DFT results

Zn$_{2}$Si$_{2}$P$_{3}$As in C2, monoclinic, $\mathrm{Te_{As}}$, 1 in 4
functional: PET-OMat-S (machine-learned potential)
substitution energy: 0.75 eV

Sr$_{3}$Zn$_{6}$Ga$_{3}$PbGe$_{2}$ in Fmm2, orthorhombic
functional: DFT (LDA)
remark: doubtful: it includes the strain energy of another functional's geometry
energy of formation: -0.37 eV/atom

InGaAl2P4 in P222_1, tin incorporated on the gallium sublattice, on 1 of 4 sublattice sites
functional: DFT (LDA)
calculated widest gap near the Fermi level: 1.239 eV
calculated gap between filled and empty levels: 0.000 eV

Pt$_{9}$Zn$_{2}$Sn in P4/mmm, tetragonal, $\mathrm{Au_{Pt}}$ (site 1 of 4), 1 in 18
functional: TM
density of states within about 0.4 eV of the Fermi level: 0.649 states/eV per atom

Y$_{5}$Ni$_{2}$Te in Fmmm, orthorhombic, $\mathrm{Br_{Te}}$, 1 in 4
functional: SOGGA
density of states within about 0.4 eV of the Fermi level: 1.003 states/eV per atom

ordered Sn$_{0.125}$Ge$_{0.875}$ in P$\bar{4}$m2, tetragonal, neutral $\mathrm{V_{Sn}}$, 32-atom cell
functional: DFT-PBEsol
calculated gap between filled and empty levels: 0.000 eV

Sn$_{3}$Ge$_{4}$S$_{3}$Se$_{4}$ in Cm, monoclinic
functional: DFT-PBEsol
lattice constant a: 7.021 Å
lattice constant b: 3.969 Å
lattice constant c: 22.95 Å

Ca2Ni3P4 in P-4m2, neutral Ni-on-P antisite (5-fold site), 36-atom cell
functional: DFT-PBEsol
density of states within about 0.4 eV of the Fermi level: 0.540 states/eV per atom